1. CsLi11TaSb3S16 (P21, monoclinic): r2SCAN+rVV10 total magnetic moment per atom 0.00 Bohr magnetons per atom
2. Bi4Sc11MoS24 (Pm, monoclinic): r2SCAN (remark: the magnetic order is undecided) total magnetic moment per atom 0.07 Bohr magnetons per atom